## cubic SnCrMn₂ [F4̄3m, No. 216]
HSE03 results
net magnetic moment μ: 3.28 Bohr magnetons per atom

## hexagonal FeInO₃ [P6₃/mmc, No. 194], at 3 GPa
r2SCAN results
remark: not the ground state
net magnetic moment μ: 1.00 Bohr magnetons per atom

## CoTeO [P4/nmm]
HSE06 results
net magnetic moment μ: 1.00 Bohr magnetons per atom

## rhombohedral GaRu₂Mn [R3̄m, No. 166]
N12 results
net magnetic moment μ: 0.00 Bohr magnetons per atom

## rhombohedral Mn₂SrBa₂O₈ [R3̄m, No. 166], -1.5% biaxial strain in the (0001) plane
PBEsol+SOC results
net magnetic moment μ: 0.31 Bohr magnetons per atom

## trigonal PbCoRuO₆ [P312, No. 149], at 8 GPa
r2SCAN results
net magnetic moment μ: 0.33 Bohr magnetons per atom

## rhombohedral VS₂ [R3m, No. 160], -3.6% uniaxial strain along [1-100], other dimensions held
rVV10 results
net magnetic moment μ: 0.28 Bohr magnetons per atom

## Zr2VMo [R-3m]
r2SCAN results
net magnetic moment μ: 0.00 Bohr magnetons per atom

## orthorhombic Cu₂MnSiS₄ [Pmn2₁, No. 31]
AM05+U results
net magnetic moment μ: 0.62 Bohr magnetons per atom

## orthorhombic Pt₄VMnHf₂ [Cmmm, No. 65]
r2SCAN+rVV10 results
net magnetic moment μ: 0.83 Bohr magnetons per atom

## tetragonal AlNiCo₂ [P4/mmm, No. 123], at 3 GPa
BEEF-vdW results
net magnetic moment μ: 0.72 Bohr magnetons per atom

## tetragonal MoCs₂F₅ [P4/mmm, No. 123]
LDA results
remark: not the ground state
net magnetic moment μ: 0.37 Bohr magnetons per atom

## CsCl-type MnNi
r2SCAN results
net magnetic moment μ: 2.40 Bohr magnetons per atom

## tetragonal FePtNi₂ [P4/mmm, No. 123]
r2SCAN results
net magnetic moment μ: 1.33 Bohr magnetons per atom

## tetragonal MnCuSb [P4/nmm, No. 129]
PBEsol results
net magnetic moment μ: 0.61 Bohr magnetons per atom

## tetragonal Ni₂MoZrGe₄ [P4mm, No. 99]
LDA results
net magnetic moment μ: 0.00 Bohr magnetons per atom

## orthorhombic CuGeO₃
r2SCAN+D3(BJ) results
remark: not the ground state
net magnetic moment μ: 0.20 Bohr magnetons per atom

## cubic InTi₃O [Pm3̄m, No. 221]
PBEsol results
net magnetic moment μ: 0.26 Bohr magnetons per atom

## tetragonal CuTiY [P4/nmm, No. 129], on the lattice of YScCu
r2SCAN results
net magnetic moment μ: 0.13 Bohr magnetons per atom

## cubic AlNiFeTi [F4̄3m, No. 216], +4.5% biaxial strain in the (001) plane
LAK results
net magnetic moment μ: 0.25 Bohr magnetons per atom

## Fe4GaAlSn2 [Pmmm]
BLYP results
net magnetic moment μ: 0.00 Bohr magnetons per atom

## cubic Cu₃Cr [Pm3̄m, No. 221]
OFR2 results
net magnetic moment μ: 0.00 Bohr magnetons per atom

## monoclinic MoTeS₄ [P2/m, No. 10], +3% biaxial strain in the (100) plane
r2SCAN+rVV10 results
net magnetic moment μ: 0.33 Bohr magnetons per atom

## monoclinic YGdO₂F₂ [C2/m, No. 12]
r2SCAN results
net magnetic moment μ: 1.17 Bohr magnetons per atom